Calculated properties

| compound | space group | system | method | remark | ΔE_sub [eV] |
|---|---|---|---|---|---|
| HfS3 | P21/m | Co substituting for S (site 1 of 3), 1 in 24 | rVV10 | - | 1.86 |
| Fe4P4Ti3 | Immm | vanadium-on-Ti substitution (6-fold site), 1 in 9 | r2SCAN | - | 1.25 |
| CuGaO4Pd | Imma | Co-on-Pd substitution (Co_Pd), 1 in 4 | r2SCAN | - | -2.02 |
| InSe3Y | P3m1 | Sb-on-Se substitution (Sb_Se) (next to 1 In), 1 in 27 | rVV10 | - | 2.57 |
| Al2InP2Sb | Cm | N-on-P substitution (N_P) (next to 3 Al and 1 In), 1 in 12 | SCAN+rVV10 | doubtful: it includes the strain energy of another functional's geometry | 0.37 |
| 3R β-CCuNS | - | Sb-on-S substitution (Sb_S), 1 in 8 | r²SCAN+D3(BJ) | - | 2.04 |
| Ag2F2SeSr2Te | P4mm | K-on-Sr substitution (K_Sr) (site 1 of 2), 1 in 8 | AM05 | doubtful: it includes the strain energy of another functional's geometry | 2.20 |
| Hf2Zr2Al3 | P6/mmm | Ta substituting for Zr, 1 in 12 | r2SCAN | - | 0.77 |